When an In atom (bonded to 5 O; 3.83 Å from the defect) at an O vacancy (charge +2; the missing O was bonded to 3 In; nearest metals In at 2.3 Å, In at 2.6 Å, In at 2.7 Å, Ga at 2.8 Å and Ga at 3.1 Å) in amorphous InGaZnO4 (cooled at 3 K/ps) is calculated with DFT (r2SCAN) (remark: such values missed their lab check, which had only other elements; a learned potential made the glass), the quadrupole coupling C_Q of ¹¹⁵In is 314 MHz and the field-gradient asymmetry η is 0.26.